DFT results

formula; case; theory; remark; Bader charge of the Ga atom [e]; total Bader charge of the ligands [e]; outward displacement of the Ga atom [Å]; length of the Ga atom's shortest bond to the surface [Å]; number of the Ga atom's remaining bonds to the surface
GaF3(01-12) at its sixfold site; top Ga atom (originally bonded to 6 F) carrying 2 NMe2 (the surface has 2 F fewer), 2.01 nm² cell; r2SCAN+rVV10; a state may be metastable; 1.98; -0.75; 0.13; 1.92; 4
clean β-Ga₂O₃(010) surface; top Ga atom (originally bonded to 3 O) carrying 3 Cl and 2 CH3CN (the surface has 3 H on its O atoms), 1.37 nm² cell; r2SCAN+rVV10; "a state may be metastable; the surface is metastable, as it has a lower form"; 1.87; -1.70; 2.26; 1.88; 1
GaN(0001), with three Cl for every four top Ga atoms; top Ga atom (originally bonded to 3 N and 2 Cl) carrying 1 NMe2 (the surface has 1 Cl fewer), 1.05 nm² cell; r2SCAN+rVV10; the polar slab has an unscreened field; 1.66; -0.43; 0.10; 1.97; 3